Simulation summary

Formula & Symmetry & System & Theory & Result \\
\hline
Mg5Sn3(CN2)2N6 & R-3m & - & r²SCAN & shear modulus G 52 GPa; E-modulus 140 GPa \\
Ti2NbC2N & P63/mmc & (10-12) surface & PBEsol & workfunction 3.4 eV \\
CuOTl & No. 82 & temperature: 300 & Boltzmann equation in PET-MAD, on a structure that the potential relaxed and DFT didn't & phonon ⟨Γ/ω⟩ at room temperature (MLIP, BTE) 11.72 % \\
O₅SiV₂ & No. 70 & temperature: 600 & Boltzmann equation in r2SCAN & average phonon linewidth-to-frequency ratio at 600 K from the Boltzmann transport equation with r2SCAN 3.59 %; r2SCAN BTE coherent share of κ_lat at 600 K 20.31 % \\